DFT results

r2SCAN-D4/SMD//B3LYP-D4 predicts that Si–O bond cleavage in Si(OSiH$_{3}$)$_{2}$(OH)-OSiH$_{3}$ (a cluster model of SiO$_{2}$) by NH$_{2}$O⁻ in aqueous solution (3 further explicit waters, etchant at 1 mol/L, associative path) (remark: this method missed its lab check) has a Gibbs energy change ΔG for forming the prereaction complex from the separated reactants at 25 °C of -27.5 kJ mol⁻¹, a relative Gibbs free energy of TS1 (Si-O bond forming and 2 H transfers, 25 °C, separated reactants set to zero) of 27.1 kJ mol⁻¹, a ΔG for forming the first intermediate, an adduct, from the separate reactants at 25 °C of -7.4 kJ mol⁻¹, a ΔG‡(TS2) with respect to the separated reactants for Si–O bond formation at 25 °C of 37.3 kJ mol⁻¹, a relative free energy at 25 °C of the adduct formed as the second intermediate, with the sum of the isolated reactants set to zero of 23.6 kJ mol⁻¹ and a Gibbs free energy of TS3 (Si-O bond cleavage and H transfer) relative to the separated reactants at 25 °C of 24.3 kJ mol⁻¹.
RPBE//rev-vdW-DF2 gives Mo$_{3}$P (I$\bar{4}$2m) (remark: not checked against measurements) a formation energy from the elements (from solid Mo and black phosphorus) of -0.4 eV/atom.
TASK on r2SCAN+rVV10 geometries predicts that 2H-MoSe2 (P63/mmc) with Ta on 12.5% of the Mo sites (2.0×10²¹ cm⁻³) (bulk layered crystal, periodic array of neutral dopants, at the undoped r2SCAN+rVV10 lattice, no spin-orbit coupling) (remark: not checked against measurements) has an energy of the conduction valley at 0.25 of the way from K to H relative to the band edge (undoped host) of 0.032 eV, a change on doping in the energy of the conduction valley at 0.25 of the way from K to H relative to the band edge of 0.040 eV, a depth of the valence valley at K below the valence band edge (undoped host) of 0.330 eV and a change on doping in the depth of the valence valley at K below the valence band edge of 0.055 eV.
PBE0-D3(BJ) predicts that gaseous [La(SiH3)3]2 (remark: a species has a lower, rearranged form) has a shortest La-Si bond in the coordination sphere of the central atom of 2.897 Å, a d$_{max}$(La-Si), center to ligand of 3.052 Å, an intrinsic atomic orbital charge on the central La of 0.51 e, an atoms-in-molecules (AIM) charge of the central La atom of 1.52 e and a M···M distance (M = central atom) of 3.676 Å.
RPBE//rev-vdW-DF2 predicts that the reaction MoF* → Mo* + F* on Mo/N-terminated β-Mo2N(001) has an activation barrier relative to the adsorbed reactant of 1.29 eV.
optB86b-vdW predicts that a 4-layer stack of MoSe2 in AbA BaB AcA CaC stacking (sites lettered from the bottom, anions in capitals) (remark: not checked against measurements) has a lattice const. (fixed to the 1L value) of 3.291 Å, a binding energy per interface between layers of 25.22 meV/Å², a change in electrostatic potential from the bottom vacuum to the top vacuum of -52.4 mV and a perpendicular 2D polarization P$_{⊥}$ (positive from bottom to top) of -0.464 pC/m.
r2SCAN+rVV10//rev-vdW-DF2 gives the loss of one H atom from a ligand of adsorbed Mo(acac)2 yielding Mo(CH$_{3}$C(O)CC(CH$_{3}$)O)(acac)* and H* on Mo(110) (acac: acetylacetonate) (remark: the same calculation in rev-vdW-DF2 missed its lab check) an activation barrier relative to the adsorbed reactant of 1.31 eV.
HSE06 on r2SCAN+rVV10 geometries gives anatase TiO$_{2}$ (110) (bulk I41/amd, free-standing slab, 10 cation layers) (bare) (remark: not checked against measurements; the k-mesh can miss a band edge) an electron affinity measured from the bulk E$_{C}$ to the mean of the two surface vacuum levels of 4.32 eV.